Calculated properties

[MS-PBEl] V3Se in Pm-3n: DOS near EF (about ±0.2 eV) = 0.596 states/eV per atom
[BLYP] AlCo3Ti2 in P4/mmm: DOS near EF (about ±0.2 eV) = 0.872 states/eV per atom, spin polarization near the Fermi level = 19.00 %, maximum spin magnetic moment on a single atom = 0.733 Bohr magnetons
[SOGGA] SnCu5 in R32, lattice parameters set to Cu5Ge values: DOS near EF (about ±0.2 eV) = 0.260 states/eV per atom
[DFT (LDA)] ZnRuBa2N in P4/mmm: DOS near EF (about ±0.2 eV) = 0.518 states/eV per atom
[DFT-r2SCAN] BaAgSn3 in I4mm, on the lattice of BaCuSn3: DOS near EF (about ±0.2 eV) = 0.218 states/eV per atom
[WC] BaCuSn in P-6m2, on the lattice of BaAuSn: DOS near EF (about ±0.2 eV) = 0.761 states/eV per atom, mean carrier speed at the Fermi energy = 3.798 10⁵ m/s
[HISS+SOC] Pt2TaSSe5 in P3m1, under an applied pressure of 1 GPa: DOS near EF (about ±0.2 eV) = 0.197 states/eV per atom
[DFT-HSE06] VCo2Si2 in I4/mmm: DOS near EF (about ±0.2 eV) = 0.351 states/eV per atom, G_VRH = 91.15 GPa, E_VRH = 239.3 GPa, elastic modulus C11 = 315.7 GPa, elastic modulus C12 = 155.6 GPa, elastic modulus C13 = 144.5 GPa
[DFT-r2SCAN] Ru2MoHf3 in P4/mmm: DOS near EF (about ±0.2 eV) = 0.637 states/eV per atom
[r2SCAN+D3(BJ)] WHfS4 in P-6m2: DOS near EF (about ±0.2 eV) = 0.201 states/eV per atom
[PBEsol+SOC] Fe5Nb in F-43m, under an applied pressure of 6 GPa: DOS near EF (about ±0.2 eV) = 1.150 states/eV per atom, maximum spin magnetic moment on a single atom = 2.741 Bohr magnetons, highest atom-resolved orbital moment mL in absolute value = 0.117 Bohr magnetons
[PBEsol+D3(BJ)] Ag2ZnGeTe4 in I-42m: DOS near EF (about ±0.2 eV) = 0.126 states/eV per atom